DFT results

crystal	space group	method	remark	energy of mixing from Y3In2N5 and Y3Al2N5 in the Immm structure [meV/atom]
Y3AlInN5	Imm2	r²SCAN	doubtful: the cell and its end members may not have kept one structure	4.558